DFT results

Q: What does LDA give for tetragonal CuZr2Sb3 (copper zirconium antimonide) (space group P-4m2)?
A: The electronic density of states near the Fermi level (within about 0.4 eV) is 0.570 states/eV per atom.

Task: estimate the LDA result for Zr2GeSi3 (space group C2/m).
Answer: electronic density of states near the Fermi level (within about 0.4 eV) 0.263 states/eV per atom

Q: What does optB88-vdW give for a neutral niobium-on-tantalum antisite in hexagonal TaNb2CN2 (space group P-6m2) ((0001) biaxial strain ε = +1.5% (indexed on the ordered crystal's axes), 24 atoms per cell)?
A: The electronic density of states near the Fermi level (within about 0.4 eV) is 0.399 states/eV per atom.

Q: What does LDA give for TiSi (space group Cmmm)?
A: The electronic density of states near the Fermi level (within about 0.4 eV) is 0.593 states/eV per atom.

Q: What does PBEsol give for hexagonal Re3As2S3 (space group P-62m)?
A: The electronic density of states near the Fermi level (within about 0.4 eV) is 0.635 states/eV per atom.

Q: What does LDA give for antimony on the tellurium site (next to 3 W) in trigonal WHfS2Te2 (space group P3m1) (1 in every 8 substituted)?
A: The electronic density of states near the Fermi level (within about 0.4 eV) is 0.559 states/eV per atom.

Task: estimate the r2SCAN result for a neutral Al vacancy (site 6 of 6) in Al3N2P (space group P3m1) (36-atom cell).
Answer: electronic density of states near the Fermi level (within about 0.4 eV) 0.087 states/eV per atom

Q: What does r2SCAN give for cubic intermetallic TaV (space group Pm-3m)?
A: The electronic density of states near the Fermi level (within about 0.4 eV) is 1.461 states/eV per atom, the direction-averaged Drude plasma frequency is 8.392 eV and the ρ_0λ averaged over transport directions is 3.852 10⁻¹⁶ Ω m².

Q: What does PBEsol give for a neutral missing silver atom (site 2 of 3) in hexagonal intermetallic Au3Ag5 (space group P-6m2) (cell size N_atoms = 24)?
A: The electronic density of states near the Fermi level (within about 0.4 eV) is 0.286 states/eV per atom.

Q: What does r2SCAN give for monoclinic ordered NiPtGe0.5Si1.5 (space group Pm)?
A: The electronic density of states near the Fermi level (within about 0.4 eV) is 0.286 states/eV per atom and the energy of mixing ΔE_mix (reference states: Ni4GeSi3 and Pt4GeSi3, both in space group Pm) is 7.608 meV/atom.

Task: estimate the r2SCAN result for a neutral hydrogen interstitial defect in tetragonal IrO2 (iridium oxide) (space group P42/mnm) (cell size N_atoms = 24) (remark: doubtful: the average over energy may be far from the value at the Fermi level itself, and can even change the other way).
Answer: electronic density of states near the Fermi level (within about 0.4 eV) 0.439 states/eV per atom

Q: What does r2SCAN give for gold on the copper site in orthorhombic intermetallic Ag2CuSn (space group Pmm2) (12.5% Au doping)?
A: The electronic density of states near the Fermi level (within about 0.4 eV) is 0.255 states/eV per atom.

Task: estimate the optB88-vdW result for trigonal NbW3S7Se (space group P3m1).
Answer: electronic density of states near the Fermi level (within about 0.4 eV) 0.210 states/eV per atom

Q: What does r2SCAN give for tetragonal intermetallic Ru2CoCuAl8 (space group P4/mmm)?
A: The electronic density of states near the Fermi level (within about 0.4 eV) is 0.325 states/eV per atom.

Task: estimate the PBEsol result for nitrogen on the oxygen site (site 3 of 6) in trigonal CuZnO2 (copper zinc oxide) (space group P3m1) (1 in every 18 substituted).
Answer: electronic density of states near the Fermi level (within about 0.4 eV) 0.739 states/eV per atom

Task: estimate the PBEsol result for hexagonal BaAlGe (barium aluminum germanide) (space group P-6m2).
Answer: electronic density of states near the Fermi level (within about 0.4 eV) 0.521 states/eV per atom

Task: estimate the r2SCAN result for N substituting for S in TaSTe (space group P-6m2) (25% N).
Answer: electronic density of states near the Fermi level (within about 0.4 eV) 0.665 states/eV per atom

Q: What does PBE give for orthorhombic intermetallic Pd2Zn (space group Pnma)?
A: The electronic density of states near the Fermi level (within about 0.4 eV) is 0.356 states/eV per atom.

Task: estimate the rSCAN result for face-centered cubic Ir.
Answer: electronic density of states near the Fermi level (within about 0.4 eV) 0.913 states/eV per atom

Q: What does PBE give for carbon on the nitrogen site (next to 4 Nb and 2 Ta) in orthorhombic ordered Ta0.5Nb0.5N (space group Pmm2) (6.25% C doping) (remark: doubtful)?
A: The electronic density of states near the Fermi level (within about 0.4 eV) is 0.170 states/eV per atom.

Q: What does PBEsol give for hafnium on the niobium site (site 2 of 3) in monoclinic ordered NbAs0.25P0.75 (space group C2) (12.5% Hf doping) (remark: doubtful)?
A: The electronic density of states near the Fermi level (within about 0.4 eV) is 0.369 states/eV per atom.

Task: estimate the PBEsol result for trigonal TaNbN (tantalum niobium nitride) (space group P31m).
Answer: electronic density of states near the Fermi level (within about 0.4 eV) 0.384 states/eV per atom

Q: What does LDA give for trigonal Ge2SbGaTe5 (space group P3m1)?
A: The electronic density of states near the Fermi level (within about 0.4 eV) is 0.357 states/eV per atom.

Q: What does PBEsol give for a neutral missing lanthanum atom in hexagonal LaIr3Ge2 (lanthanum iridium germanide) (space group P6/mmm) (cell size N_atoms = 36)?
A: The electronic density of states near the Fermi level (within about 0.4 eV) is 0.409 states/eV per atom.